Calculated properties

| Compound | Space group | Theory | Result |
|---|---|---|---|
| BiAmO3 | C2/m | r²SCAN | Bi 6s orbital occupancy per atom 1.6; VBM-referenced center of mass of the occupied Bi 6s partial DOS -10.32 eV; Bi 6p orbital occupancy per atom 1.5; VBM-referenced center of mass of the occupied Bi 6p partial DOS -5.35 eV; Am 6d orbital occupancy per atom 1.1; VBM-referenced center of mass of the occupied Am 6d partial DOS -4.72 eV |
| C<sub>36</sub>H<sub>24</sub>N<sub>6</sub>O<sub>8</sub>S<sub>4</sub>Zn<sub>2</sub> | P-1, No. 2 | r2SCAN+rVV10 | C 2p orbital occupancy per atom 2.6; VBM-referenced center of mass of the occupied C 2p partial DOS -5.16 eV; O 2p orbital occupancy per atom 4.8; VBM-referenced center of mass of the occupied O 2p partial DOS -3.39 eV; S 3p orbital occupancy per atom 3.8; VBM-referenced center of mass of the occupied S 3p partial DOS -2.82 eV |
| Fe<sub>5</sub>ThP<sub>3</sub> | Pnma, No. 62 | r²SCAN | Th 6d orbital occupancy per atom 3.2; DOS-weighted average of E − E<sub>F</sub> over occupied Th 6d states -3.65 eV; Th 5f orbital occupancy per atom 0.7; DOS-weighted average of E − E<sub>F</sub> over occupied Th 5f states -2.07 eV; Fe 3d orbital occupancy per atom 6.8; DOS-weighted average of E − E<sub>F</sub> over occupied Fe 3d states -2.79 eV |
| Fe<sub>2</sub>Cs<sub>7</sub>O<sub>8</sub> | P2<sub>1</sub>/c, No. 14 | r2SCAN+U | Cs 5p orbital occupancy per atom 5.9; VBM-referenced center of mass of the occupied Cs 5p partial DOS -8.57 eV; Fe 3d orbital occupancy per atom 5.8; VBM-referenced center of mass of the occupied Fe 3d partial DOS -5.08 eV; O 2p orbital occupancy per atom 5.1; VBM-referenced center of mass of the occupied O 2p partial DOS -2.45 eV |